Calculated properties

At the r2SCAN+rVV10 level, Rb2Au2ThSe4 (C2/m, No. 12) shows a magnitude of the Au quadrupole coupling constant of 256 MHz and a highest NQR transition frequency for Au of 128 MHz.
At the HSE06+SOC level, holes in the valence band of Ag3SbSe4 (I-42m, No. 121) shows a (PF/τ)_max (300 K, abs(S) ≥ 100 μV/K) of 8.1 ×10¹⁰ W/(m K² s).
At the r2SCAN+SOC level, Ba2MnSe2F2 (P-4m2) shows a magnetocrystalline anisotropy constant of 0.031 MJ/m³ and an E_MAE of 0.032 meV per magnetic atom.
At the r2SCAN+SOC level, Sc5TiZn4 (P4/mmm, No. 123) shows an orbital magnetic moment of titanium with spins along c of -0.013 μB and an orbital moment of Ti for a-axis magnetisation of -0.017 μB.
At the r²SCAN level, LaCu7O12 (Im-3) (at 600 K) shows a phononic part of the thermal conductivity of 8.3 W m⁻¹ K⁻¹, a lattice thermal conductivity at a crystallite size of 100 nm of 5.4 W m⁻¹ K⁻¹ and a lattice thermal diffusivity of 2.1 mm²/s.
According to r2SCAN+rVV10, a NiSi2(111)/Si(111) junction (remark: this method failed a lab check: work of separation) has a work of interfacial separation of 2.70 J m⁻².
At the r2SCAN with HSE06 band edges level, the Va_Cd defect in cadmium silicon phosphide (CdSiP2) (I-42d, No. 122) (at the allowed chemical potentials that minimize its formation energy) shows a formation energy ΔE_f with the Fermi level at the center of the bandgap of 1.67 eV.
According to r2SCAN+rVV10, a trigonal SiO2(01-11)/SrF2(110) junction has a work of interfacial separation of 0.83 J m⁻² and an interfacial dipole shift of 2.03 eV.
At the r²SCAN level, a Co2Si/Si(111) Schottky contact shows an interfacial energy γ of 0.08 J m⁻².
According to r2SCAN+SOC, Sc4MnZn3 (P4/mmm, No. 123) has an orbital magnetic moment of manganese with spins along c of 0.013 μB and an orbital moment of Mn for a-axis magnetisation of 0.013 μB.
At the HSE level, K2LiMnCl6 (P-3m1) shows a maximum absolute local magnetic moment on Mn (atomic-sphere integration) of 3.93 μB.
At the HSE level, the Co_i defect in a-O71.43Ta28.57 (remark: this method missed its lab check; a learned potential made the glass; often inside a band) shows a σ of the vertical level E − E_V over sites, q = +2 → +3 of 0.26 eV.
According to r²SCAN, Sr4RhSn (C2/c, No. 15) has a distance to the convex hull of 50 meV atom⁻¹, a D(E_F) of 0.32 per eV per atom and a band value of the electronic specific heat coefficient of 4.56 mJ/(mol K²).
At the r²SCAN level, BaSrCa2Rh (P4/mmm, No. 123) shows a principal component of the electric field gradient at the rhodium site of 0.14 ×10²¹ V/m².
At the r2SCAN+rVV10 with HSE06 band edges level, ZnAs(100) covered by LuPd(100) (remark: this method failed a lab check: a barrier's change between two metals on one substrate) shows an E_c − E_F at the interface of 0.49 eV and an E_F − E_v at the interface of 0.42 eV.
According to r2SCAN+rVV10, Ba3In2As4 (C2/m, No. 12) has an As c-axis RMS displacement at 298 K of 0.110 Å.
According to r2SCAN+U+rVV10, Mn2AuI8 (C2/m) has a principal component of the electric field gradient at the gold site of 11.7 ×10²¹ V/m² and an EFG asymmetry parameter η at the Au site of 0.10.
At the r²SCAN level, the neutral Va_Ga defect in CuAu-ordered InGaP2 (in the gallium-rich limit) (remark: ends as P on Ga's site beside a vacancy of P) shows a defect formation energy of 3.90 eV.
At the r2SCAN+SOC level, Hf3Mn2Fe7 (R-3m) shows a magnetocrystalline anisotropy constant of -1.99 MJ/m³ and an E_MAE of -0.23 meV per magnetic atom.
According to r²SCAN, Sr6NiCu (P-31c) has an average QTAIM atomic volume of Sr of 36.3 Å^3, an average QTAIM atomic volume of Ni of 64.2 Å^3 and an average QTAIM atomic volume of Cu of 61.6 Å^3.
According to r²SCAN, Au-197 Moessbauer spectrometry of HfZrAuN (Cmcm, No. 63) has a quadrupole splitting ΔE_Q of Au of 3.12 mm/s, a principal component of the electric field gradient at the gold site of 29.4 ×10²¹ V/m² and an EFG asymmetry parameter η at the Au site of 0.08.
At the r2SCAN+rVV10 level, Au-197 Moessbauer spectrometry of FrAuBr4 (P21/c, No. 14) shows a quadrupole splitting ΔE_Q of Au of 0.50 mm/s, a principal component of the electric field gradient at the gold site of 4.57 ×10²¹ V/m² and an EFG asymmetry parameter η at the Au site of 0.47.
At the r2SCAN+rVV10 level, R-3m GeSb2Te4(0001) on Fd-3m Si(111) shows a work of interfacial separation of 0.79 J m⁻² and an interfacial dipole shift of 0.16 eV.
According to r2SCAN+rVV10, CdSnSbP (Cc) has a root-mean-square displacement of antimony atoms along a at 298 K of 0.110 Å, a r.m.s. amplitude of vibration of antimony parallel to the b axis at 298 K of 0.109 Å, a Sb c-axis RMS displacement at 298 K of 0.121 Å, a root-mean-square displacement of phosphorus atoms along a at 298 K of 0.109 Å, a r.m.s. amplitude of vibration of phosphorus parallel to the b axis at 298 K of 0.109 Å and a P c-axis RMS displacement at 298 K of 0.104 Å.
According to r²SCAN, Ag2BiF6 (Pmn21, No. 31) has a theoretical insulating-spin bandgap of 4.06 eV.
At the HSE06+SOC level, holes in WSe2 (P-6m2) shows a peak τ-scaled power factor σS²/τ at 300 K of 9.9 ×10¹⁰ W/(m K² s), a peak τ-scaled power factor σS²/τ at 600 K of 21 ×10¹⁰ W/(m K² s) and a peak τ-scaled power factor σS²/τ at 900 K of 32 ×10¹⁰ W/(m K² s).
According to r2SCAN with HSE06 band edges, the Nb_Ti defect in Bi6Ti3TeO18 (P1, No. 1) (Wyckoff 1a (0.36, 0.04, 0.78), at the chemical potential limit that most favors the defect) (remark: further charges may be stable) has a formation energy ΔE_f with the Fermi level at the center of the bandgap of -0.07 eV.
According to r2SCAN with HSE06 band edges, the N_O defect in yttrium pentaphosphate (YP5O14) (C2/c, No. 15) (8f (0.24, 0.24, 0.64), growth conditions giving the lowest defect formation energy) (remark: further charges may be stable) has a formation energy ΔE_f with the Fermi level at the center of the bandgap of 0.93 eV.
According to r2SCAN+SOC, MoPd12Sn3 (P4/mmm, No. 123) has an orbital magnetic moment of molybdenum with spins along c of -0.014 μB and an orbital moment of Mo for a-axis magnetisation of -0.020 μB.
According to r2SCAN+SOC, MgFe2P2 (I4/mmm, No. 139) has a magnetocrystalline anisotropy constant of 0.49 MJ/m³ and an E_MAE of 0.098 meV per magnetic atom.
At the r²SCAN level, SrRh2(P2O7)2 (P-1, No. 2) shows a root-mean-square displacement of strontium atoms along a at 298 K of 0.138 Å, a r.m.s. amplitude of vibration of strontium parallel to the b axis at 298 K of 0.079 Å, a Sr c-axis RMS displacement at 298 K of 0.111 Å, a root-mean-square displacement of rhodium atoms along a at 298 K of 0.058 Å, a r.m.s. amplitude of vibration of rhodium parallel to the b axis at 298 K of 0.056 Å and a Rh c-axis RMS displacement at 298 K of 0.059 Å.
At the r2SCAN shifted to the HSE06 gap level, CdRhTeO6 (P-31c, No. 163) shows a refractive index at 589 nm of 1.68.